Computed values

| formula | space group | case | functional | remark | result |
|---|---|---|---|---|---|
| L12 TiPt3 | Pm-3m | - | r2SCAN+SOC | - | D(E) averaged from about 0.4 eV below to about 0.4 eV above EF 0.658 states/eV per atom |
| Cd3Zn3Se5Te | P3m1 | Cl substituting for Se (site 2 of 5), 1 in 15 | GGA-PBEsol | - | ΔE_sub 0.79 eV |
| NbPo2H | R3m | - | MS-B86bl | - | harmonic average of the effective mass of holes over crystal directions 0.324 m_e |
| Ba2MnO4 (barium manganese oxide) | I4/mmm, #139 | (001) surface, 13.1 Å thin film | r2SCAN meta-GGA | not the ground state | D(E) averaged from about 0.2 eV below to about 0.2 eV above EF 0.149 states/eV per atom; spin polarization ratio near the Fermi energy 82.52 %; maximum spin magnetic moment on a single atom 2.608 Bohr magnetons |
| Co4NiCu3 | R-3m | neutral Cu-on-Co antisite (next to 6 Co, 4 Cu and 2 Ni), 32-atom cell | GGA-PBEsol | - | D(E) averaged from about 0.4 eV below to about 0.4 eV above EF 1.075 states/eV per atom; spin polarization ratio near the Fermi energy -65.30 %; total spin magnetic moment of the cell 25.51 Bohr magnetons; maximum spin magnetic moment on a single atom 1.626 Bohr magnetons |
| intermetallic Pd2AgCu3 | P4/mmm, #123 | (101) surface, 5.7 Å thin film | TM | - | D(E) averaged from about 0.2 eV below to about 0.2 eV above EF 0.381 states/eV per atom |
| TaTi3Mn8Al4 | Pm-3m | - | GGA-PBEsol | - | mixing energy relative to TiMn2Al and TaMn2Al in the Fm-3m structure -0.087 meV atom⁻¹ |
| LiRhSe2 (lithium rhodium selenide) | P-3m1, #164 | neutral rhodium self-interstitial, 36-atom supercell, referenced to the pure elements | r2SCAN meta-GGA | - | E_f 2.32 eV |
| intermetallic Ti3Sn | Pm-3m, #221 | - | optPBE-vdW | - | D(E) averaged from about 0.4 eV below to about 0.4 eV above EF 1.527 states/eV per atom |
| Ta7MoSi4 | Immm | close pair | MS0 | doubtful: it includes the strain energy of another functional's geometry | E_int of the pair (< 0 for attraction) 0.123 eV |
| TaNbW2C3 (tantalum niobium tungsten carbide) | R3m, #160 | neutral vacancy on the tungsten sublattice (3-fold site), supercell size: 28 atoms | r2SCAN meta-GGA | - | D(E) averaged from about 0.4 eV below to about 0.4 eV above EF 0.373 states/eV per atom |
| ZrSn2S6 | P-31m | sheet, 3 layers | r2SCAN+D3(BJ) | - | electron band mass 0.46 m_e |